Computed values

According to DFT (PBE), the (10-10) facet of wurtzite GaN (8.3 Å film) has a calculated band gap of 1.72 eV. Experimentally, bulk GaN (P63mc) has a band gap of 3.44 eV (direct).

According to LDA (VWN), Cd3HgTe4 (space group P-43m) (remark: doubtful: the gap is so narrow that the bands may be crossed or inverted) has a calculated band gap of 0.11 eV. Experiment gives Cd0.75Hg0.25Te (alloy, F-43m) an optical gap of 1.03 eV (film, electrodeposited, annealed at 300 C, optical absorption).

According to PW91, GeSi5 (space group P3m1) has a calculated band gap of 0.59 eV.

At the DFT (PBEsol) level, a sheet of MoO3-II (space group P21/m) (3 layers) shows a calculated band gap of 1.94 eV. When bulk MoO3 (α) is measured, the band gap is 3.0 eV (approximate, reported values vary from 2.7 to 3.2 eV).

At the PBE+D3(BJ) level, PbCdTe2 (space group R3m) shows a calculated band gap of 0.69 eV.

According to HSE06@PBE, the (110) surface of zinc-blende GaAs (space group F-43m) (22.0 Å film) has a calculated band gap of 1.40 eV. In the lab, bulk GaAs (F-43m) shows a band gap of 1.42 eV (300 K, bulk).

According to LDA (VWN), the (111) facet of VAg3 (space group Pm-3m) (9.5 Å film) has a calculated band gap of 0.00 eV.

According to MS2, Cd4ZnS5 (space group Cm) has a calculated band gap of 1.62 eV.